Calculated properties

* the reaction Ru(C2H5)Cp(CO)2* → Ru(C2H4)Cp(CO)2* + H* on Ru(0001) precovered with 1.3 (Cp) per nm², 1.59 nm² cell: harmonic transition-state theory on RPBE//rev-vdW-DF2 (remark: may be too fast, as any rise to the separated fragments isn't counted) log10 of the forward rate constant in s⁻¹ (200 °C) 2.6, log10 of the forward rate constant in s⁻¹ (300 °C) 4.3, log10 of the forward rate constant in s⁻¹ (400 °C) 5.6, log10 of the reaction probability per collision from the gas (300 °C, if the layer doesn't block it) -13.0
* substitutional As at the Mo site 4.6 Å below the Mo/Si-terminated (110) surface of tetragonal MoSi2: BEEF-vdW on rescaled rev-vdW-DF2 geometries (remark: the same calculation in rev-vdW-DF2 missed its lab check on pure metals) substitution energy (As taken from gaseous AsH3 minus 3/2 H2, Mo returned to solid Mo) 4.54 eV
* WC [P-6m2], free-standing 0.44 nm thick (11-20) film, 3 atomic layers: PBEsol on rescaled r²SCAN geometries (remark: functionals differ widely on its moments) density of states at the Fermi level 0.867 states/(eV atom)
* α-In2Se3-structured Ga2Se3 single layer, at +1% biaxial strain, relaxed from a polar start, fourfold metal below and sixfold above: r²SCAN+rVV10 (remark: not checked against measurements) valence band maximum relative to the vacuum above (at 0.33 of the way from Γ to M) -6.442 eV, conduction band minimum relative to the vacuum above (at Γ) -5.054 eV
* non-crystalline In–Ga–Zn oxide with [In]:[Ga]:[Zn] = 1:2:1, O atom (bonded to 2 Ga; 2.74 Å from the defect) at an O vacancy (charge +2; the missing O was bonded to 3 Ga; nearest metals Ga at 2.5 Å, Ga at 2.6 Å, Ga at 2.8 Å, Zn at 3.5 Å and Ga at 3.6 Å): LAK on r²SCAN geometries (remark: such values missed their lab check; a learned potential made the glass; includes a lasting rearrangement of the glass) quadrupole coupling C_Q of ¹⁷O -6.23 MHz
* ordered Hf0.5Zr0.5O2 [#7], vacancy–vacancy defect pair (VZr–VO), polar orthorhombic phase, Hf and Zr in alternate (001) planes, charge -3, spin 1/2, on the O site with 1 Hf and 2 Zr at a mean 2.11 Å, about C1 symmetry, nucleus: Hf with 6 O at 2.02 to 2.22 Å, 3.53 Å from the atom with the most spin: HSE06 hybrid DFT net spin on the atom (in its Voronoi cell) 0.289 electrons, net s spin on the atom (in its PAW sphere) 0.006 electrons, net p spin on the atom (in its PAW sphere) 0.006 electrons, net d spin on the atom (in its PAW sphere) 0.139 electrons
* Sc5Si3 [#193], r2SCAN structure: LAK + Boltzmann transport with a constant mean free path (remark: the same calculation in r2SCAN missed its lab check) apparent carrier density from the size of the mean Hall coefficient at 295 K 0.719 ×10²² cm⁻³, Hall mobility at 295 K per nm of mean free path 2.69 cm²/(V s)
* gas-phase reaction Hf(CH3)2Cp2 → Hf(CH3)Cp2 + CH3: a collision-limit estimate on ωB97M-V//PBE0-D3(BJ) with Lindemann falloff (remark: not checked against measurements) log10 of an upper bound on the rate constant in s⁻¹ (300 °C, in 100 Pa of N2) -7.5